First-principles data

We ran DFT-HSE06 on the B-Na pair (B_Si–Naᵢ) in α-quartz O₂Si (charge -1, spin 1/2, about C1 symmetry, nucleus: B with 4 O at 1.44 to 1.51 Å, part of the defect, 5.3 Å from the atom with the most spin) (remark: this charge is never the stable one) and found that its CQ(¹¹B) is -0.72 MHz, its EFG asymmetry (Vxx − Vyy)/Vzz is 0.57 and its ∫(ρ↑ − ρ↓) dV over the atom's Voronoi cell is 0.000 electrons.
We ran LAK on r²SCAN geometries on an O atom (bonded to 3 Ga; 3.22 Å from the defect) at an O vacancy (charge +2; the missing O was bonded to 2 In and 1 Ga; nearest metals In at 2.1 Å, In at 2.7 Å, Ga at 3.0 Å, Ga at 3.0 Å and Ga at 3.2 Å) in amorphous In-Ga mixed oxide with a molar In-to-Ga ratio of 1:1 (remark: such values missed their lab check; a learned potential made the glass; includes a lasting rearrangement of the glass) and found that its NQCC C_Q for ¹⁷O is 5.85 MHz.